DFT results

| formula | symmetry | method | theoretical band gap [eV] |
|---|---|---|---|
| monoclinic Ni3Co2Ti4ScLi3Ge5 | C2, No. 5 | r2SCAN | 0.97 |
| MgAlRhO4 | Imma | DD-RSH-CAM with spin-orbit coupling | 5.32 |